Simulation summary

monoclinic potassium strontium neptunium oxide K₂Sr₂NpO₆ in C2/m, monoclinic by r²SCAN+U → net spin moment 0.09 μB per atom
trigonal Tb₂O₂S in P3̄m1, trigonal by r²SCAN → density of states effective mass for electrons 1.0 m_e, effective density of states in the conduction band at 300 K 2.7e+19 cm^-3, gap to the next-higher conduction band 2.21 eV, m_h* 1.1 m_e, effective hole mass for density of states calculations 2.8 m_e, hole effective density of states (Nv) at 300 K 1.2e+20 cm^-3
K2NiF4-type Ca₂GeO₄ by r²SCAN → density of states effective mass for electrons 0.46 m_e, effective density of states in the conduction band at 300 K 7.7e+18 cm^-3, gap to the next-higher conduction band 1.47 eV, m_h* 1.4 m_e, effective hole mass for density of states calculations 3.0 m_e, hole effective density of states (Nv) at 300 K 1.3e+20 cm^-3
TiIr2Ga2 in Pmmn by r²SCAN → main component V_zz of the EFG tensor at Ti 3.85 ×10²¹ V/m², electric field gradient asymmetry η at the titanium nucleus 0.54, Ti quadrupolar coupling magnitude 23.0 MHz, highest nuclear quadrupole resonance frequency of titanium 4.77 MHz
orthorhombic Hf₃CAs in Cmcm, orthorhombic by r²SCAN (remark: metallic, and in good metals electrons carry most of the heat) → κ_el at 300 K from the Wiedemann–Franz relation 23 W/m·K, bulk/shear modulus ratio 1.64, longitudinal sound velocity 4.98 km s⁻¹, v_t 2.89 km s⁻¹, v_m 3.20 km s⁻¹, characteristic Debye temperature Θ 375 K, κ_min 0.92 W/m·K
monoclinic K₂NdP₅O₁₅ in Cc, monoclinic by r²SCAN → bulk/shear modulus ratio 1.87, longitudinal sound velocity 5.31 km s⁻¹, v_t 2.97 km s⁻¹, v_m 3.30 km s⁻¹, characteristic Debye temperature Θ 407 K, κ_min 1.1 W/m·K
cubic magnesium platinum boride Mg₈Pt₄B in Fd3̄m, cubic by r²SCAN (remark: metallic, and in good metals electrons carry most of the heat) → bulk/shear modulus ratio 2.52, longitudinal sound velocity 4.47 km s⁻¹, v_t 2.28 km s⁻¹, v_m 2.55 km s⁻¹, characteristic Debye temperature Θ 292 K, κ_min 0.74 W/m·K
tetragonal TiNi₅Al₄ intermetallic in P4/mmm, tetragonal by r²SCAN → shear modulus μ 63.7 GPa, elastic modulus 170 GPa, negative ratio of transverse to axial strain 0.34, crystal density 6.19 g cm⁻³, bulk modulus 175 GPa, Ranganathan–Ostoja-Starzewski anisotropy index 3.6
monoclinic PdInGa₃ intermetallic in P2₁/m, monoclinic by r²SCAN → mean atomic volume 18.3 A^3/atom
trigonal barium gallium antimonide BaGaSb in P3m1, trigonal by r²SCAN+rVV10 → bulk/shear modulus ratio 1.74, longitudinal sound velocity 3.50 km s⁻¹, v_t 1.99 km s⁻¹, v_m 2.22 km s⁻¹, characteristic Debye temperature Θ 208 K, κ_min 0.41 W/m·K
rhombohedral Mn₄FeCo₁₀Ga₅ intermetallic in R3̄m, rhombohedral by r²SCAN → DOS at the Fermi level 0.57 per eV per atom
LaZnZr2N4 in Cmcm by r²SCAN → 5d orbital population per La atom (occupied states) 1.5, centre of gravity of the occupied La 5d states with respect to the Fermi energy -4.90 eV, 4f orbital population per La atom (occupied states) 0.3, centre of gravity of the occupied La 4f states with respect to the Fermi energy -3.61 eV, 3d orbital population per Zn atom (occupied states) 9.9, centre of gravity of the occupied Zn 3d states with respect to the Fermi energy -8.84 eV
ScTiRu2 in P4/mmm by r²SCAN → shear modulus μ 86.4 GPa, elastic modulus 225 GPa, negative ratio of transverse to axial strain 0.30, crystal density 8.00 g cm⁻³, bulk modulus 187 GPa, Ranganathan–Ostoja-Starzewski anisotropy index 0.46
monoclinic barium phosphide Ba₂P₃ in P2₁/c, monoclinic by HSE → computed lowest direct bandgap 1.56 eV, computed energy gap including spin-orbit interaction 1.52 eV
triclinic C₁₀H₇N₃ in P1̄, triclinic by r²SCAN+rVV10 → energy above the hull (EAH) 245 meV/atom, cohesive energy of the solid 5.32 eV/atom, crystal density 1.44 g cm⁻³
rhombohedral sodium thallium lanthanum bromide Na₂TlLaBr₆ in R3, rhombohedral by r²SCAN+rVV10 → 4p orbital population per Br atom (occupied states) 5.5, Br 4p-band center vs. VBM (occupied states) -1.51 eV
cubic francium silver bismuth fluoride Fr₂AgBiF₆ in Fm3̄m, cubic by r²SCAN shifted to the HSE06 gap → photon energy at which the direct absorption coefficient reaches 10 μm⁻¹ 5.22 eV, α_direct at λ = 589 nm 0.00 per μm, photovoltaic efficiency limit of a 0.5 μm film from direct optical transitions 0.0 %
Sr2Cu5Zn4 in Fmmm by r²SCAN → ε″ (interband, 0.5 eV) 120, ε″ (interband, 0.75 eV) 72, ε″ (interband, 1 eV) 44, ε″ (interband, 1.25 eV) 23, ε″ (interband, 1.5 eV) 15, ε″ (interband, 2 eV) 9.8
monoclinic copper palladium bromide CuPdBr₆ in C2/m, monoclinic by HSE → magnitude of the largest Cu magnetic moment within atomic spheres 0.56 Bohr magnetons
orthorhombic manganese tin telluride MnSn₂Te₃ in Pnma, orthorhombic by r²SCAN+rVV10 → net spin moment 0.00 μB per atom
orthorhombic Mn₂(PO₄)Cl in Pna2₁, orthorhombic by r²SCAN+U → Curie–Weiss temperature -77 K
monoclinic LiMoO₂(PO₄) in P2₁/c, monoclinic by r²SCAN → energy spacing of the two uppermost valence bands 0.00 eV
tetragonal VCu₃Au₁₂ intermetallic in P4/mmm, tetragonal by r²SCAN → 3d orbital population per V atom (occupied states) 3.8, centre of gravity of the occupied V 3d states with respect to the Fermi energy -1.38 eV, 3d orbital population per Cu atom (occupied states) 9.8, centre of gravity of the occupied Cu 3d states with respect to the Fermi energy -2.28 eV, 5d orbital population per Au atom (occupied states) 9.7, centre of gravity of the occupied Au 5d states with respect to the Fermi energy -4.64 eV
monoclinic C₁₀H₈Br₂HgN₂S₂ in C2/c, monoclinic by r²SCAN+rVV10 → shear modulus μ 3.9 GPa, elastic modulus 10.5 GPa, negative ratio of transverse to axial strain 0.34, crystal density 2.71 g cm⁻³, bulk modulus 10.7 GPa, Ranganathan–Ostoja-Starzewski anisotropy index 10